Simulation summary

Ag2MgSnS4 (#121) by DFT-HSE06 → formation energy -0.65 eV per atom